Simulation summary

- amorphous HfO2 at 6.7 OH per nm² with surface O-MoO2Br* formed via O-H* + MoO2Br2 → O-MoO2Br* + HBr, reaction MoO2Br* + H2 → MoHOBr(OH)*, lateral cell area 1.19 nm², under 10 Pa of gas: transition-state theory on ωB97M-V//r²SCAN+rVV10 (remark: not checked against measurements; one patch of a glass that a learned potential made; the product can fall back, so it assumes a further step that takes 1 s; with estimated vibrations) log10 of the site-normalised net rate (s⁻¹) at 150 °C, parallel reactions not considered -16.5, log10 of the site-normalised net rate (s⁻¹) at 250 °C, parallel reactions not considered -15.6, log10 of the site-normalised net rate (s⁻¹) at 350 °C, parallel reactions not considered -15.1, log10 of the site-normalised net rate (s⁻¹) at 450 °C, parallel reactions not considered -14.7
- methylated amorphous SiO2 (a model of SiOCH), with 2.8 Si-CH3 and 1.4 OH per nm², reaction O-H* + NiCp2 → O-Ni(C5H5)* + CpH (NiCp2 = bis(cyclopentadienyl)nickel) at a full inhibitor layer of (dimethylamino)trimethylsilane (bound by SiMe3(NMe2) + H* → SiC3H9* + C2H7N; 0.7 per nm²), 1.45 nm² cell, gas at 10 Pa: transition-state theory on r²SCAN+rVV10 (remark: not checked against measurements; one patch of a glass that a learned potential made; the slab may have a lower form; with estimated vibrations) log10 of the site-normalised net rate (s⁻¹) at 150 °C, parallel reactions not considered -11.7, log10 of the site-normalised net rate (s⁻¹) at 250 °C, parallel reactions not considered -9.6, log10 of the site-normalised net rate (s⁻¹) at 350 °C, parallel reactions not considered -8.1
- disordered RuO2 adlayer on Ru(0001) with surface OH coverage of 3.8 per nm² (model of native RuOx on Ru), MoCl5 adsorbed on a full inhibitor layer of butanethiol (bound by BuSH + OH* → C4H9S* + H2O; 3.8 per nm²), less one molecule per cell,, 1.57 nm² supercell: optB88-vdW//r²SCAN+rVV10 (remark: not checked against measurements; it binds more strongly between the inhibitors; its electronic state is in doubt; one patch of a glass that a learned potential made; the adsorbed precursor is ionized, so this holds only at about one per cell; the reference layer relaxed to a lower form) molecular adsorption energy (negative if bound) -1.23 eV
- pristine W(110), reaction [C5H14NSi]* + ZrCp(NMe2)3 → NMe2* + [C5H14NSi]Zr(C5H5)(NMe2)2* (ZrCp(NMe2)3 = (cyclopentadienyl)tris(dimethylamido)zirconium) at a full inhibitor layer of (dimethylamino)trimethylsilane (bound by SiMe3(NMe2) → SiC5H14N* + ½ H2; 2.0 per nm²), lateral cell area 1.48 nm², under 10 Pa of gas: transition-state theory on optB88-vdW//r²SCAN+rVV10 (remark: not checked against measurements; from a constrained structure, not a true saddle; the final products' energy is unknown; with estimated vibrations) log10 of the site-normalised net rate (s⁻¹) at 150 °C, parallel reactions not considered -32.3, log10 of the site-normalised net rate (s⁻¹) at 250 °C, parallel reactions not considered -27.5, log10 of the site-normalised net rate (s⁻¹) at 350 °C, parallel reactions not considered -24.2
- clean TiN(100), reaction C2F3O2* → C2F3O* + O* at a full inhibitor layer of CF3COOH (bound by CF3COOH → C2O2F3* + ½ H2; 5.6 per nm²), 1.78 nm² supercell: optB88-vdW//r²SCAN+rVV10 (remark: r2SCAN+rVV10 missed its lab check on layers' densities and losses; the products may lie far above their lowest places) reaction energy before product desorption 2.34 eV
- pristine Mo(110), reaction C12H28NSi* → CH2* + C11H26NSi* at a full inhibitor layer of (dimethylamino)dimethyl(octyl)silane (bound by SiMe2(nOct)(NMe2) → SiC12H28N* + ½ H2; 2.6 per nm²), 1.54 nm² supercell: RPBE//r²SCAN+rVV10 (remark: r2SCAN+rVV10 missed its lab check on layers' densities and losses; an unconfirmed saddle) energy barrier to reaction 1.01 eV
- pristine Cu(111), reaction Hf(NMe2)4 → Hf(NMe2)3* + NMe2* (Hf(NMe2)4 = tetrakis(dimethylamido)hafnium) at a full inhibitor layer of octylphosphonic acid (bound by OctPO3H2 → PC8H18O3* + ½ H2; 5.4 per nm²), less one molecule per cell,, 1.48 nm² supercell: optB88-vdW//r²SCAN+rVV10 (remark: not checked against measurements; a surface atom is drawn up, over an unknown barrier; from a constrained structure, not a true saddle; its electronic state is in doubt; the inhibitors move aside, over an unknown barrier; the reference layer relaxed to a lower form) E_TS relative to the separated reactants 3.93 eV, energy barrier with respect to the adsorbed state 4.64 eV
- clean distorted cubic-phase TaN(100), reaction MoO2(acac)2 → C10H13MoO6* + H* (by C-H scission, on the surface's metal atoms; MoO2(acac)2 = bis(acetylacetonato)dioxomolybdenum), lateral cell area 1.54 nm², under 10 Pa of gas: transition-state theory on optB88-vdW//r²SCAN+rVV10 (remark: r2SCAN+rVV10 missed its lab check on sticking probabilities; a structure isn't fully relaxed; crowded by its periodic images; its electronic state is in doubt; other bonds change too; the adsorbed molecule has a nearly broken bond; the ideal slab's distortion is peculiar to this cell) Arrhenius activation energy E_a with the adsorbed state as initial state, T = 250 °C 0.33 eV, log k (base 10, k in s⁻¹) for the surface reaction from the adsorbed state at 250 °C 8.8
- pristine Co(0001), tricarbonyl(trimethylenemethane)ruthenium adsorbed on a full inhibitor layer of trimethoxy(propyl)silane (bound by Si(nPr)(OMe)3 → SiC6H15O3* + ½ H2; 1.4 per nm²), lateral cell area 1.47 nm², under 10 Pa of gas: transition-state theory on optB88-vdW//r²SCAN+rVV10 (remark: not checked against measurements; it binds more strongly between the inhibitors; with estimated vibrations) log10(θ) at adsorption-desorption equilibrium for the intact molecule, 250 °C, reactions ignored -8.0
- Ru(0001) with O adatoms occupying 25% of the hcp hollow sites in a (2×2) array, reaction O-[C3H9Si]* + Hf(NMe2)4 → O-Hf(NMe2)3* + [C3H9Si]NMe2 (Hf(NMe2)4 = tetrakis(dimethylamido)hafnium) at a full inhibitor layer of (dimethylamino)trimethylsilane (bound by SiMe3(NMe2) → SiC3H9* + C2H6N*; 1.1 per nm²), 1.76 nm² supercell: optB88-vdW//r²SCAN+rVV10 (remark: not checked against measurements) reaction energy before product desorption, relative to the separated reactants -2.03 eV
- amorphous Si3N4 with 4.3 NH2 and 4.3 NH per nm², tricarbonyl(1,3-cyclohexadiene)ruthenium adsorbed on a full inhibitor layer of acetic acid (bound by AcOH + NH2* → C2H3O2* + NH3; 4.3 per nm²), 1.16 nm² cell: ωB97M-V//r²SCAN+rVV10 (remark: not checked against measurements; one patch of a glass that a learned potential made; the slab has a lower form) molecular adsorption energy (negative if bound) -0.88 eV
- a-Al2O3 surface covered with fluorine at 7.2 atoms/nm², bis(ethylcyclopentadienyl)ruthenium adsorbed, 1.11 nm² supercell: rev-vdW-DF2//r²SCAN+rVV10 (remark: not checked against measurements; one patch of a glass that a learned potential made; the slab has a lower form) molecular adsorption energy (negative if bound) -1.14 eV
- amorphous WO3 with 4.1 OH per nm² (a model of tungsten's native oxide), reaction O-H* + Mo(cht)(CO)3 → O-Mo(CO)3(cht·H)* (Mo(cht)(CO)3 = tricarbonyl(cycloheptatriene)molybdenum), 1.46 nm² cell: rev-vdW-DF2//r²SCAN+rVV10 (remark: r2SCAN+rVV10 missed its lab check on barriers; a lower path may exist; one patch of a glass that a learned potential made) energy barrier with respect to the adsorbed state 0.96 eV, E_TS relative to the separated reactants 0.16 eV
- hydroxylated (0001) face of hexagonal La2O3 at an areal OH density of 10.0 nm⁻², reaction Ru(tmm)(CO)3 → Ru(tmm)(CO)2* + CO (Ru(tmm)(CO)3 = tricarbonyl(trimethylenemethane)ruthenium) at a full inhibitor layer of butanethiol (bound by BuSH + OH* → C4H9S* + H2O; 5.8 per nm²), less one molecule per cell,, 1.20 nm² supercell: HSE06-D3(BJ)//r²SCAN+rVV10 (remark: not checked against measurements; from a constrained structure, not a true saddle; the slab has a lower form; the surface has many forms, and lower ones may exist) E_TS relative to the separated reactants 3.34 eV, energy barrier with respect to the adsorbed state 3.97 eV, ΔE_TS, inhibited minus uninhibited surface, each at its best site 2.69 eV
- bare NiSi(010), in the setting Pnma, whose b is the shortest axis, reaction MoO2Cl2 → MoOCl2* + O* at a full inhibitor layer of aniline (bound by aniline → C6H6N* + H*; 2.7 per nm²), 1.13 nm² cell, gas at 10 Pa: transition-state theory on optB88-vdW//r²SCAN+rVV10 (remark: not checked against measurements; the slab has a lower form; with estimated vibrations) Arrhenius activation energy E_a with the adsorbed state as initial state, T = 400 °C 1.12 eV, log k (base 10, k in s⁻¹) for the surface reaction from the adsorbed state at 400 °C 4.8, log10 of the rate constant of the reverse reaction in s⁻¹ at 400 °C 10.6, log₁₀ of the forward reaction rate per surface site (s⁻¹) at 400 °C, back reaction ignored 4.1
- amorphous Ta2O5 with 4.7×10¹⁴ OH/cm², MoCl5 adsorbed on a full inhibitor layer of butanethiol (bound by BuSH + OH* → C4H9S* + H2O; 3.1 per nm²), less one molecule per cell,, lateral cell area 1.27 nm², under 10 Pa of gas: transition-state theory on rev-vdW-DF2//r²SCAN+rVV10 (remark: not checked against measurements; one patch of a glass that a learned potential made; the slab has a lower form; with estimated vibrations) log10(θ) at adsorption-desorption equilibrium for the intact molecule, 400 °C, reactions ignored -4.0
- pristine Pt(111), tetrakis(dimethylamido)hafnium adsorbed on a full inhibitor layer of butylphosphonic acid (bound by BuPO3H2 → PC4H10O3* + ½ H2; 4.8 per nm²), less one molecule per cell,, lateral cell area 1.67 nm², under 10 Pa of gas: transition-state theory on optB88-vdW//r²SCAN+rVV10 (remark: not checked against measurements; the reference layer relaxed to a lower form; with estimated vibrations) log10(θ) at adsorption-desorption equilibrium for the intact molecule, 250 °C, reactions ignored -4.0
- a-MoO3 with 4.1 OH/nm² (Mo native oxide model), reaction Ru(EtCp)2 → C14H17Ru* + H* (by C-H scission; Ru(EtCp)2 = bis(ethylcyclopentadienyl)ruthenium) at a full inhibitor layer of ethanol (bound by EtOH + OH* → C2H5O* + H2O; 3.4 per nm²), less one molecule per cell,, lateral cell area 1.46 nm², under 10 Pa of gas: transition-state theory on HSE06-D3(BJ)//r²SCAN+rVV10 (remark: not checked against measurements; from a constrained structure, not a true saddle; its electronic state is in doubt; one patch of a glass that a learned potential made; the adsorbed precursor is ionized, so this holds only at about one per cell; with estimated vibrations) Arrhenius activation energy E_a with the adsorbed state as initial state, T = 250 °C 1.40 eV, log k (base 10, k in s⁻¹) for the surface reaction from the adsorbed state at 250 °C 0.1, log₁₀ of the forward reaction rate per surface site (s⁻¹) at 250 °C, back reaction ignored -2.8
- hydroxylated wurtzite ZnO(0001), with 5.6 bridging OH per nm², reaction [C6H5N]H* + Ru(EtCp)2 → [C6H5N]Ru(EtCp)* + EtCpH (Ru(EtCp)2 = bis(ethylcyclopentadienyl)ruthenium) at a full inhibitor layer of aniline (bound by aniline + OH* → C6H6N* + H2O; 4.9 per nm²), less one molecule per cell,, 1.44 nm² cell, gas at 10 Pa: transition-state theory on optB88-vdW//r²SCAN+rVV10 (remark: not checked against measurements; from a constrained structure, not a true saddle; the polar slab has an unscreened field; with estimated vibrations) log k (base 10, k in s⁻¹) for the surface reaction from the adsorbed state at 250 °C -46.1
- (0001) face of 4H-SiC with a single hydrogen atom on every outermost silicon, RuO4 adsorbed, 0.98 nm² supercell: transition-state theory on optB88-vdW//r²SCAN+rVV10 (remark: not checked against measurements; on the hexagonally stacked one of this polytype's two terraces) common logarithm of k_des in s⁻¹ for the molecularly adsorbed species leaving intact at 150 °C 12.2, common logarithm of k_des in s⁻¹ for the molecularly adsorbed species leaving intact at 250 °C 12.7, common logarithm of k_des in s⁻¹ for the molecularly adsorbed species leaving intact at 350 °C 13.0